Simulation summary

compound & space group & system & theory & result \\
\hline
Cu3Al & P63/mmc & - & r2SCAN meta-GGA & electronic DOS in a window of about ±0.4 eV centered on the Fermi energy 0.277 states/eV per atom \\
fluorite-type Sn$_{2}$Pt & - & Mn$_\text{Sn}$ defect, substitution level 1/16 & DFT-LDA & electronic DOS in a window of about ±0.4 eV centered on the Fermi energy 0.365 states/eV per atom; spin polarisation in the vicinity of the Fermi level -1.71 %; total spin magnetic moment of the cell 4.2 μ_B; maximum spin magnetic moment on a single atom 4.053 μ_B \\
TiTa2 & I4/mmm & - & OFR2 & electronic DOS in a window of about ±0.4 eV centered on the Fermi energy 1.621 states/eV per atom \\
GaFe$_{14}$Mn & Cmmm, no. 65 & Va$_\text{Fe}^{0}$ defect (site 3 of 6), calculated in a cell of 32 atoms & r²SCAN+rVV10 & electronic DOS in a window of about ±0.4 eV centered on the Fermi energy 0.731 states/eV per atom; spin polarisation in the vicinity of the Fermi level -56.40 %; total spin magnetic moment of the cell 77.92 μ_B; maximum spin magnetic moment on a single atom 3.492 μ_B \\
Ti$_{4}$Si$_{2}$CN & P$\bar{3}$m1, no. 164 & Ga$_\text{Si}$ defect, substitution level 1/8 & MS-B86bl & electronic DOS in a window of about ±0.4 eV centered on the Fermi energy 0.398 states/eV per atom \\
MgLa2Zn4In3 & C222 & Cd substituting for In (4-fold site), 1 in 9 & r²SCAN+SOC & electronic DOS in a window of about ±0.4 eV centered on the Fermi energy 0.398 states/eV per atom \\
Ga$_{2}$YLa & I4/mmm, no. 139 & - & HSEsol & electronic DOS in a window of about ±0.4 eV centered on the Fermi energy 0.352 states/eV per atom \\
AlGaMn & Amm2, no. 38 & - & HSE06 hybrid DFT & electronic DOS in a window of about ±0.4 eV centered on the Fermi energy 0.345 states/eV per atom; spin polarisation in the vicinity of the Fermi level -21.04 %; maximum spin magnetic moment on a single atom 3.774 μ_B \\
L12 Pt3Sn & Pm-3m & Y substituting for Sn, 1 in 8 & HSE06 hybrid DFT & electronic DOS in a window of about ±0.4 eV centered on the Fermi energy 0.292 states/eV per atom \\
SnSbTe$_{3}$ & P$\bar{1}$, no. 2 & Sb$_\text{Te}^{0}$ defect (next to 3 Sb and 3 Sn), calculated in a cell of 30 atoms & DFT-LDA & electronic DOS in a window of about ±0.4 eV centered on the Fermi energy 0.462 states/eV per atom \\
Al$_{2}$Au$_{4}$YMg & R$\bar{3}$m, no. 166 & Va$_\text{Au}^{0}$ defect (14-fold site), calculated in a cell of 32 atoms & r²SCAN+rVV10 & electronic DOS in a window of about ±0.4 eV centered on the Fermi energy 0.365 states/eV per atom \\
InMg$_{8}$ & I4/mmm, no. 139 & - & r2SCAN meta-GGA & electronic DOS in a window of about ±0.4 eV centered on the Fermi energy 0.371 states/eV per atom \\